Formula & Case & Method & Remark & Result \\
\hline
gaseous CH3CH2CHCHO & - & ωB97M-V//ωB97X-D3(BJ) & not checked against measurements & adiabatic ionization potential with rearrangement of the cation 6.80 eV \\
gaseous ScH2 & name: scandium dihydride & PBE0-D3(BJ)//ωB97X-D3(BJ) & not checked against measurements; a ground state's spin is unsure & adiabatic IP 6.74 eV \\
gaseous CoCp(C2H4)2 & name: (cyclopentadienyl)bis(ethylene)cobalt & PBE0-D3(BJ)//ωB97X-D3(BJ) & not checked against measurements; the double hybrid and the other functionals disagree & adiabatic IP 6.36 eV; AEA 0.46 eV; anion vertical electron detachment energy (VEDE) 0.91 eV \\
gaseous CFBrI2 & name: bromofluorodiiodomethane & CCSD(T)//ωB97X-D3(BJ) & not checked against measurements & adiabatic ionization potential with rearrangement of the cation 9.33 eV; vertical electron affinity EA_v 0.96 eV; AEA 1.77 eV; anion vertical electron detachment energy (VEDE) 2.47 eV \\